Simulation summary

| Formula | Symmetry | Method | Density of states within about 0.2 eV of the Fermi level [states/eV per atom] |
|---|---|---|---|
| ScTaP | P4/nmm | HSEsol+SOC | 0.327 |
| Sr<sub>2</sub>PtCoSi<sub>2</sub> | P-4m2 | DFT-r2SCAN | 0.425 |